First-principles data

Ba3Bi2CdO9 (space group P-3m1, no. 164) by r2SCAN → atomic volume 16 Å3/atom
ordered TiTa2.5Nb2.5 (space group C2/m, no. 12) by r2SCAN → magnitude of the Ti spin magnetic moment with spin-orbit coupling 0.56 Bohr magnetons